Calculated properties

| Compound | Symmetry | System | Theory | Remark | Result |
|---|---|---|---|---|---|
| tetragonal P42/nmc ZrO<sub>2</sub> with V substituting 6.25% of the cation sites and N substituting 3.12% of the anion sites | - | zero pressure, one Zr<sub>30</sub>V<sub>2</sub>O<sub>62</sub>N<sub>2</sub> SQS | LDA | the same calculation in r2SCAN+rVV10 missed its lab check | energy relative to the polar orthorhombic Pca2_1 phase -7.7 meV per formula unit |
| AlP (F-43m) with C on 6.25% of the P sites (1.5×10²¹ cm⁻³) | - | periodic array of neutral dopants, at the undoped r2SCAN lattice, no spin-orbit coupling | TASK on r²SCAN geometries | not checked against measurements | depth of E<sub>F</sub> below the valence-band edge for rigid undoped-host bands with the same hole count 0.213 eV; DOS(E<sub>F</sub>) of the pristine host under equivalent rigid-band hole doping 1.1e+22 per eV per cm³ |
| hydroxylated MgO(111), with 13.1 bridging OH per nm² | - | reaction O-H* + O-Mg(EtCp)* → (O)2Mg* + EtCpH (later ligand exchange; following O-H* + Mg(EtCp)2 → O-Mg(EtCp)* + EtCpH; the grafted Mg is bonded to one O and two OH of the surface), calculated in a cell of 0.91 square nanometers | r²SCAN+rVV10 | - | calculated initial band gap E<sub>g</sub> of the thin slab with its surface states 2.96 eV; calculated E<sub>LUMO</sub> − E<sub>HOMO</sub> of the thin slab after the step (surface states counted, any volatile product removed) 2.79 eV |
| CuAu-I ordered In<sub>0.5</sub>Ga<sub>0.5</sub>As | - | substitutional C impurity at the As site neighboring interstitial H, In and Ga in alternate (001) planes (the real alloy is mostly random), charge 0, Cs symmetry, local vibrational mode: the highest of 6, mainly a stretch of C-H | r2SCAN | the structure may be metastable in r2SCAN | mode kinetic energy fraction on the defect H 0.93; mode kinetic energy fraction on the defect C 0.07; polar angle θ of the displacement relative to c (defect H) 52 deg |
| O-doped BP (F-43m, 6.25% of P sites substituted, 2.7×10²¹ cm⁻³) | - | neutral impurities periodically arranged on sites of 3m symmetry, undoped crystal's r2SCAN cell dimensions, no spin-orbit interaction | TASK on r²SCAN geometries | not checked against measurements; the valence band edge is ill-defined | doping-induced energy shift of the lowest VBM sublevel, majority spin -0.507 eV; spectral weight of the lowest majority-spin VBM-derived level 13 %; shift due to doping of the second-lowest majority-spin level arising from the splitting of the valence band maximum (VBM) -0.298 eV; spectral weight of the second-lowest VBM-derived level (majority spin) 58 %; dopant-induced energy shift of the third-lowest component of the split VBM, majority-spin channel 0.391 eV; third-lowest split VB-edge level spectral weight, majority spin 15 % |
| amorphous ternary oxide containing gallium and zinc in a mole ratio of 1 to 2 | - | Zn atom (bonded to 4 O; 3.91 Å from the defect) at an O vacancy (charge 0; the missing O was bonded to 1 Ga and 3 Zn; nearest metals Zn at 1.4 Å, Ga at 1.7 Å, Zn at 1.9 Å, Zn at 2.4 Å and Zn at 3.4 Å) | r2SCAN | such values missed their lab check; a learned potential made the glass | ⁶⁷Zn NQCC (C_Q) 23.0 MHz; η<sub>Q</sub> 0.22 |
| short-circuited metal/insulator/metal stack of monoclinic P21/c ZrO<sub>2</sub>(001) with N-terminated TiN(111) contacts on both sides | - | 8 cation planes thick, clamped to the polar phase's lattice, twofold axis a along the polar phase's long axis, rock-salt TiN strained to fit the film, abrupt single-domain model, planes counted from an interface, mean of both sides | r²SCAN+rVV10 | not checked against measurements; the film didn't stay uniform, so its phase and any polarization are only the starting ones; an electrode reconstructed | layer-projected DOS at the Fermi energy, cation layer 1 0.0060 per eV per cation; layer-projected DOS at the Fermi energy, cation layer 2 0.0001465 per eV per cation; layer-projected DOS at the Fermi energy, cation layer 3 9.4e-06 per eV per cation; layer-projected DOS at the Fermi energy, cation layer 4 6e-07 per eV per cation |
| Si<sub>32</sub>C<sub>16</sub>O<sub>48</sub>H<sub>32</sub> model of organosilicate glass (SiCOH) in which one bridge in four is CH<sub>2</sub> | - | reaction Si-O + H2S → Si-SH + H-O of one molecule with one Si-O bond, in the product state for one 1.64 Å bond selected for its low-energy transition state, attacked Si coordinated to 3 O and 1 C, leaving O to 2 Si at 135° to that bond | r²SCAN+rVV10 | the glass is a bond-switching model | QTAIM charge of the attacked Si center 3.01 e; net atomic charge of the leaving O from Bader analysis -1.48 e; Bader effective charge of the S atom originating from the molecule -0.66 e; partial charge (Bader) on the transferred H 0.65 e |
| amorphous silicon oxycarbide with 9% C and no H (modelled as Si42C10O64) | - | reaction Si-C + CH3OH → Si-OCH3 + H-C of one molecule with one Si-C bond, at one 1.97 Å bond picked for a low product, with the attacked Si bonded to 3 O and 1 C, and the leaving C to 4 Si at angles of 100°, 110° and 111° to the bond, before the molecule comes | r²SCAN+rVV10 | the glass is a bond-switching model | QTAIM charge of the attacked Si center 3.12 e; net atomic charge of the leaving C from Bader analysis -2.72 e |
| amorphous ternary oxide containing gallium and zinc in a mole ratio of 1 to 5 | - | O atom (bonded to 1 Ga and 3 Zn; 3.12 Å from the defect) at an O vacancy holding two H (charge 0; as two H on metals; the missing O was bonded to 4 Zn; nearest metals Zn at 1.6 Å, Zn at 2.1 Å, Zn at 2.1 Å, Zn at 2.7 Å and Zn at 3.5 Å) | r2SCAN | not checked against measurements; a learned potential made the glass; includes a lasting rearrangement of the glass; with the core hole its sign may differ | O 1s binding energy shift without final-state effects, relative to the O average in the defect-free film 0.63 eV; defect-induced initial-state shift in the O 1s binding energy of the same atom 0.24 eV |
| molybdenum monophosphide | P-6m2 | substitutional Bi impurity at the P site | RPBE on r²SCAN geometries | not checked against measurements | solution energy of Bi relative to bulk Bi and bulk P 4.55 eV |
| BP (F-43m) with Si on 6.25% of the B sites (2.7×10²¹ cm⁻³) | - | periodic array of neutral dopants, at the undoped r2SCAN lattice, no spin-orbit coupling | TASK on r²SCAN geometries | the same calculation in HSE06 missed its lab check | rigid-band electron optical effective mass of the undoped host at equal carrier density 0.418 mₑ; unscreened plasma energy of the undoped host in the rigid-band approximation at the same electron concentration 2.97 eV |
| amorphous GeS2 | - | one CO2 molecule, at one cell's lowest site, centred 2.73 Å from the nearest atom of the undisturbed glass, closest contact O to S 2.97 Å | r²SCAN on r²SCAN+rVV10 geometries | not checked against measurements; a learned potential made the glass | solution energy (relative to the free gas, negative if bound) 0.02 eV |
| single Cl atom adsorbed on free-standing monolayer 2H-WS<sub>2</sub> under −2% biaxial strain | - | - | dielectric-dependent range-separated hybrid r²SCAN | - | highest stable charge state 1 e; most negative stable charge state -1 e |
| amorphous ternary oxide containing indium and gallium in a mole ratio of 1 to 2 | - | O atom (neighbours Ga at 1.85 Å (which has 5 O), Ga at 1.98 Å (5 O), In at 2.23 Å (6 O)), melt-quench model no. 7, without defects, 1 eV smearing, energy calibration from the experimental ZnO peak position | r²SCAN with a full core hole | not checked against measurements; a learned potential made the glass | O K-edge absorption cross section at the 1st of 5 peaks 0.92 Mb; X-ray absorption cross-section σ at the 2nd of 5 O K-edge peaks 0.87 Mb; oxygen K-edge X-ray absorption cross section at peak 3 of 5 0.65 Mb; O K-edge NEXAFS peak height (absolute cross section, 4th of 5 peaks) 0.61 Mb; O K-edge NEXAFS peak height (absolute cross section, 5th of 5 peaks) 0.40 Mb |
| Hf-site-substituted SrHfO<sub>3</sub> in the perovskite structure (2 Sn per 8 f.u.) | - | 1 SQS cell, unstressed, sp. gr. P21/m, a<sub>pc</sub> ≤ b<sub>pc</sub> ≤ c<sub>pc</sub> | LDA | not checked against measurements | cell length a 4.026 Å; length of lattice vector b 4.030 Å; c 4.032 Å; cell volume per formula unit 65.40 Å³; mean metal–anion–metal bridging angle between octahedra 156.0 deg; maximum deviation from 90° of the angles between lattice vectors 0.4 deg |
| initially bare Cu(111), then modified (added N: 4.6 per nm²) | - | recoil ejection of N from the surface, kick along the outward normal to the N atom, which has 4 N-Cu bonds to the surface and lies 0.03 Å below the highest atom, 0.66 nm² cell at 0 K | r²SCAN molecular dynamics | not checked against measurements | estimated outward translational energy of the desorbed N atom after a recoil of 5.551 eV 0.39 eV; estimated outward translational energy of the desorbed N atom after a recoil of 7.049 eV 2.05 eV |
| bare GaN(10-10) surface | - | Ru atom (bonded to 9 C, and to Ga of the surface) of intact adsorbed RuCp2, θ = 1.01 nm⁻² | r²SCAN on r²SCAN+rVV10 geometries | partly dissociated, with a bond stretched by over 18% | Bader charge on Ru in the ground state 0.43 e; atoms-in-molecules (AIM) charge on Ru with the core vacancy present and its charge counted 0.15 e; gain in QTAIM electron population of the adsorbate due to the core hole (exaggerates the charge transfer) 0.38 |
| molybdenum monocarbide | P-6m2 | vacancy-mediated migration of Ge, on the C sublattice, in a pair with one C vacancy | PBEsol on r²SCAN geometries | the same calculation in r2SCAN missed its lab check | extrinsic diffusion activation energy (fixed vacancy concentration) 2.50 eV |
| alpha-cristobalite SiO<sub>2</sub> (101) surface, single silanol coverage 4.9 /nm² | - | reaction O-InMe2* → O-In(CH2)* + CH4 (hydrogen transfer between ligands; following O-H* + InMe3 → O-InMe2* + CH4; the grafted In is bonded to one O and one OH of the surface), cell cross-section 1.63 nm² parallel to the surface | rev-vdW-DF2//r²SCAN+rVV10 | not checked against measurements; other bonds change too | energy of reaction to the separated products 0.01 eV |
| diamond (carbon) | - | Ge–vacancy pair, charge -1, spin 1/2, about C2h symmetry, nucleus: C with 4 C at 1.52 to 1.55 Å, 2.44 Å from the atom with the most spin, mean of 4 alike | r²SCAN on HSE06 geometries | in a test radical the isotropic part was over 25% off the all-electron value | ¹³C Fermi contact term a 10.1 MHz; ¹³C anisotropic hyperfine parameter b (A∥ = a + 2b) 2.10 MHz |
| Pca2_1 ZrO<sub>2</sub>:(La,Sc) with 3.12% La and 3.12% Sc on the cation sublattice and 1.56% charge-compensating V_O on the O sublattice | - | no applied stress, random alloy modelled by one Zr<sub>30</sub>LaScO<sub>63</sub> SQS, single-domain, axis convention: 1 the longest axis, 3 parallel to P on the fluorite-referenced branch | LDA | not checked against measurements | elastic stiffness coefficient c11 (Voigt notation) 382 GPa; elastic stiffness coefficient c22 (Voigt notation) 367 GPa; elastic stiffness coefficient c33 (Voigt notation) 359 GPa; elastic stiffness coefficient c23 (Voigt notation) 123 GPa; elastic stiffness coefficient c13 (Voigt notation) 125 GPa; elastic stiffness coefficient c12 (Voigt notation) 157 GPa |
| H_int in a-InGaSnZnO, In:Ga:Sn:Zn = 2:1:1:2 | - | site-averaged value | r2SCAN | a learned potential made the glass; not checked against measurements; the RPA puts such levels lower in energy; some of its traps are shallow in r2SCAN, and may ionise in a larger cell | trap depth E<sub>c</sub> − E<sub>t</sub> (+/-) -1.01 eV; depth of the ε(+1/-1) transition level below the CBM, after any downhill hop at each charge -1.03 eV |
| adsorbate-free (111) surface of CoSi<sub>2</sub> with Si/Co/Si as its top three atomic layers | - | C atom (bonded to 3 H and C; one of 2 alike) of intact adsorbed iPrOH, θ = 0.91 nm⁻² | PBEsol ΔSCF on r²SCAN+rVV10 geometries | not checked against measurements; the hole is probably overscreened in this small cell | core-level C 1s binding-energy shift (relative to C bonded to 3 H and C in gaseous iPrOH, a mean over 2 such atoms, after adding the adsorbate-free surface's work function) 0.00 eV |